Calculated properties

Formula  System  Functional  Remark  Electron ionization (EI) cross-section peak energy [eV]
gaseous B(CH2Ph)Cl2  name: (benzyl)dichloroborane  binary-encounter-Bethe (BEB) theory on G0W0 levels//ωB97X-D3(BJ)  not checked against measurements  71
gaseous CaBr2  name: calcium dibromide  binary-encounter-Bethe (BEB) theory on G0W0 levels//ωB97X-D3(BJ)  not checked against measurements  54
gaseous SbCl3(thf)  name: trichloro(tetrahydrofuran)antimony  binary-encounter-Bethe (BEB) theory on G0W0 levels//ωB97X-D3(BJ)  not checked against measurements  70
gaseous Mg(NEtMe)(OH)  name: (ethylmethylamido)(hydroxo)magnesium  binary-encounter-Bethe (BEB) theory on G0W0 levels//ωB97X-D3(BJ)  not checked against measurements  72
gaseous TeMe(vinyl)  name: methyl(vinyl)tellurium  binary-encounter-Bethe (BEB) theory on G0W0 levels//ωB97X-D3(BJ)  not checked against measurements  62
gaseous Sb(NEtMe)2(OH)  name: bis(ethylmethylamido)(hydroxo)antimony  binary-encounter-Bethe (BEB) theory on G0W0 levels//ωB97X-D3(BJ)  not checked against measurements  73
gaseous InMe2(hfac)  name: (hexafluoroacetylacetonato)dimethylindium  binary-encounter-Bethe (BEB) theory on G0W0 levels//ωB97X-D3(BJ)  not checked against measurements  96
gaseous MgO  name: magnesium monoxide  binary-encounter-Bethe (BEB) theory on G0W0 levels//ωB97X-D3(BJ)  not checked against measurements; spin-contaminated  61